Computed values

Calculations on a vacancy–Si defect pair (VO–SiHf) in orthorhombic hafnium(IV) oxide [Pca2$_{1}$, #29] (in its lowest form at each charge) with DD-r2SCAN (remark: not checked against measurements) yield an Ω$_{rel}$ at q = 0 of 0.7 Å^3, a slope of the defect formation energy versus biaxial strain in the (001) plane (tensile positive) for charge state 0 of 31 meV/% and a ∂E$_{form}$/∂ε for [100] uniaxial loading with free lateral relaxation, tensile strain positive, charge 0 of -33 meV/%.